Calculated properties

| Formula | Symmetry | Theory | Result |
|---|---|---|---|
| KHg(OCN)$_3$ | Pnma, no. 62 | the study of doping limits (r2SCAN+rVV10, against HSE06's band edges) | n-type doping limit below the conduction-band bottom 2.01 eV |
| barium arsenide Ba$_3$As$_4$ | Fdd2, no. 43 | the study of doping limits (r2SCAN+rVV10, against HSE06's band edges) | n-type doping limit below the conduction-band bottom -0.44 eV; p-type doping limit above the valence-band top -0.28 eV; higher doping limit -0.28 eV |
| Hg$_2$CdSeS$_2$ | Cmc2$_1$, no. 36 | the study of doping limits (r2SCAN, against HSE06's band edges) | n-type doping limit below the conduction-band bottom -0.76 eV; p-type doping limit above the valence-band top 0.16 eV; lower doping limit -0.76 eV |
| zircon-type LuPO4 | I41/amd | the study of doping limits (r2SCAN, against HSE06's band edges) | n-type doping limit below the conduction-band bottom 1.88 eV; p-type doping limit above the valence-band top 0.57 eV |
| calcium zinc oxide Ca$_4$ZnO$_5$ | I4, no. 79 | the study of doping limits (r2SCAN+rVV10, against HSE06's band edges) | n-type doping limit below the conduction-band bottom 1.28 eV; p-type doping limit above the valence-band top 0.58 eV |
| Hf$_7$SiO$_{16}$ | Pc, no. 7 | the study of doping limits (r2SCAN, against HSE06's band edges) | n-type doping limit below the conduction-band bottom 1.43 eV |
| Cu2ZnGeTe2S2 | C2 | the study of doping limits (r2SCAN, against HSE06's band edges) | n-type doping limit below the conduction-band bottom 0.63 eV; p-type doping limit above the valence-band top -0.07 eV; higher doping limit 0.63 eV |
| tetragonal scheelite bismuth orthovanadate | - | the study of doping limits (r2SCAN, against HSE06's band edges) | n-type doping limit below the conduction-band bottom 0.26 eV; p-type doping limit above the valence-band top 1.21 eV |
| β-trisilicon tetranitride | P6$_3$/m, no. 176 | the study of doping limits (r2SCAN, against HSE06's band edges) | n-type doping limit below the conduction-band bottom 0.48 eV; p-type doping limit above the valence-band top -0.98 eV |
| ordered Hg$_{0.25}$Zn$_{0.75}$Te | Pmn2$_1$, no. 31 | the study of doping limits (r2SCAN+rVV10, against HSE06's band edges) | n-type doping limit below the conduction-band bottom 0.47 eV; p-type doping limit above the valence-band top -0.58 eV |
| silver cadmium gallium oxide AgCd$_2$GaO$_4$ | I-42m, no. 121 | the study of doping limits (r2SCAN, against HSE06's band edges) | n-type doping limit below the conduction-band bottom -0.97 eV; p-type doping limit above the valence-band top 1.51 eV |
| ZrSi2O6 | C2/c | the study of doping limits (r2SCAN, against HSE06's band edges) | n-type doping limit below the conduction-band bottom 0.12 eV; p-type doping limit above the valence-band top 1.21 eV |
| lithium barium tin telluride Li$_2$BaSnTe$_4$ | I-42m, no. 121 | the study of doping limits (r2SCAN, against HSE06's band edges) | n-type doping limit below the conduction-band bottom -0.036 eV; p-type doping limit above the valence-band top -0.05 eV |
| Ba3AlSb3 | Cmce | the study of doping limits (r2SCAN, against HSE06's band edges) | n-type doping limit below the conduction-band bottom -0.16 eV; p-type doping limit above the valence-band top -0.04 eV; higher doping limit -0.04 eV |
| ReAs4 | P-1 | the study of doping limits (r2SCAN, against HSE06's band edges) | n-type doping limit below the conduction-band bottom -0.06 eV; p-type doping limit above the valence-band top -3.14 eV |
| olivine-type Mg$_2$SiSe$_4$ | - | the study of doping limits (r2SCAN+rVV10, against HSE06's band edges) | n-type doping limit below the conduction-band bottom 0.824 eV; p-type doping limit above the valence-band top -0.05 eV |
| orthorhombic distrontium silicide | - | the study of doping limits (r2SCAN, against HSE06's band edges) | n-type doping limit below the conduction-band bottom -0.70 eV; p-type doping limit above the valence-band top -0.02 eV; lower doping limit -0.70 eV |
| Pb$_2$OF$_2$ | P4$_2$/nmc, no. 137 | the study of doping limits (r2SCAN+rVV10, against HSE06's band edges) | n-type doping limit below the conduction-band bottom 1.01 eV; p-type doping limit above the valence-band top 1.24 eV |
| chalcopyrite BeSiAs$_2$ | I-42d, no. 122 | the study of doping limits (r2SCAN, against HSE06's band edges) | n-type doping limit below the conduction-band bottom 0.17 eV; p-type doping limit above the valence-band top -0.37 eV; lower doping limit -0.37 eV |
| BaSbTe$_3$ | P2$_1$2$_1$2$_1$, no. 19 | the study of doping limits (r2SCAN+rVV10, against HSE06's band edges) | n-type doping limit below the conduction-band bottom 0.19 eV; p-type doping limit above the valence-band top -0.14 eV; lower doping limit -0.14 eV |
| radium titanium oxide RaTi$_2$O$_5$ | Pnma, no. 62 | the study of doping limits (r2SCAN, against HSE06's band edges) | n-type doping limit below the conduction-band bottom -0.48 eV; p-type doping limit above the valence-band top 1.58 eV |
| ordered Ga$_{0.5}$Al$_{0.5}$Sb | R3m, no. 160 | the study of doping limits (r2SCAN, against HSE06's band edges) | n-type doping limit below the conduction-band bottom -0.36 eV; p-type doping limit above the valence-band top -0.70 eV |
| strontium bismuth selenide Sr$_2$Bi$_2$Se$_5$ | P-3m1, no. 164 | the study of doping limits (r2SCAN+rVV10, against HSE06's band edges) | n-type doping limit below the conduction-band bottom 0.13 eV; p-type doping limit above the valence-band top 0.48 eV |
| Zr$_2$N$_2$Se | P6$_3$/mmc, no. 194 | the study of doping limits (r2SCAN, against HSE06's band edges) | n-type doping limit below the conduction-band bottom -1.422 eV; p-type doping limit above the valence-band top -0.06 eV |
| SnS | Pnma | the study of doping limits (r2SCAN+rVV10, against HSE06's band edges) | n-type doping limit below the conduction-band bottom 0.08 eV; p-type doping limit above the valence-band top -0.44 eV; higher doping limit 0.08 eV |
| Cu$_2$HgSiSe$_3$S | Cm, no. 8 | the study of doping limits (r2SCAN, against HSE06's band edges) | n-type doping limit below the conduction-band bottom 0.274 eV; p-type doping limit above the valence-band top 0.10 eV |
| defect chalcopyrite CdAl2Te4 | I-4 | the study of doping limits (r2SCAN, against HSE06's band edges) | n-type doping limit below the conduction-band bottom 0.43 eV; p-type doping limit above the valence-band top 0.49 eV; higher doping limit 0.49 eV |
| magnesium tantalum oxide Mg$_3$Ta$_2$O$_8$ | C2/c, no. 15 | the study of doping limits (r2SCAN, against HSE06's band edges) | n-type doping limit below the conduction-band bottom 1.04 eV |
| ordered BeTe$_{0.5}$Se$_{0.5}$ | I-42d, no. 122 | the study of doping limits (r2SCAN+rVV10, against HSE06's band edges) | n-type doping limit below the conduction-band bottom 0.51 eV; p-type doping limit above the valence-band top -0.69 eV; higher doping limit 0.51 eV |
| C$_4$H$_4$O$_3$N$_2$ | P2$_1$2$_1$2$_1$, no. 19 | the study of doping limits (r2SCAN+rVV10, against HSE06's band edges) | n-type doping limit below the conduction-band bottom 0.46 eV |
| ordered Ga$_{0.125}$Al$_{0.875}$N | Cm, no. 8 | the study of doping limits (r2SCAN, against HSE06's band edges) | n-type doping limit below the conduction-band bottom 0.12 eV; p-type doping limit above the valence-band top 0.27 eV; higher doping limit 0.27 eV |
| Cd4ZnTe5 | R3m | the study of doping limits (r2SCAN+rVV10, against HSE06's band edges) | n-type doping limit below the conduction-band bottom -0.12 eV; p-type doping limit above the valence-band top -0.31 eV; lower doping limit -0.31 eV |